La2Y3Bi4Sb [Imm2] / WC (remark: doubtful: it includes the strain energy of another functional's geometry) / excess enthalpy over a mechanical mixture of Immm La5Bi4Sb and Immm Y5Bi4Sb 16.74 meV per atom